Pd7InBi2As2 (C2/m) | DFT (r2SCAN) | heat of formation: -0.35 eV per atom
Ca2InSbAs (No. 11) | r2SCAN+rVV10 | heat of formation: -0.96 eV per atom
C16H12FNO3 (No. 2) | r2SCAN+rVV10 | heat of formation: -0.25 eV per atom
LiCuRhF6 (No. 15) | DFT (r2SCAN) | heat of formation: -2.12 eV per atom
CsTlPaCl6 (No. 163) | r2SCAN+rVV10 | heat of formation: -2.08 eV per atom
Ca5Rh2Au (No. 140) | DFT (r2SCAN) | heat of formation: -0.49 eV per atom
PrPm2In3Te6 (No. 12) | r2SCAN+rVV10 | heat of formation: -1.16 eV per atom
TiMo2Sn (Ama2) | DFT (r2SCAN) | heat of formation: -0.18 eV per atom
La3Ru3Ga (No. 63) | DFT (r2SCAN) | heat of formation: -0.34 eV per atom
aurivilliusite (Hg2OI) | r2SCAN+rVV10 | heat of formation: -0.38 eV per atom
Cu4AuBi (No. 216) | DFT (r2SCAN) | heat of formation: 0.12 eV per atom
LaYH2Cl4 (No. 187) | r2SCAN+rVV10 | heat of formation: -2.11 eV per atom